Task: estimate the r²SCAN+rVV10 result for a (100) slab of RbKCuP (No. 57).
Answer: semilocal ionisation energy 1.26 eV and semilocal electron affinity -0.07 eV

Q: What does r²SCAN+rVV10 give for a (0001) slab of BiCdSbO6 (No. 149)?
A: The semilocal ionisation energy is 7.84 eV and the semilocal electron affinity is 6.68 eV.

Q: What does r²SCAN+rVV10 give for a (11-20) slab of BaSnF6 (No. 148) (atoms: as cut, against: Si)?
A: The semilocal ionisation energy is 10.02 eV and the semilocal electron affinity is 3.66 eV.

Task: estimate the r²SCAN+rVV10 result for a (011) slab of Li2Cr2O7 (No. 15) (remark: about 0.5 eV less on a face of like energy).
Answer: semilocal ionisation energy 8.45 eV and semilocal electron affinity 5.81 eV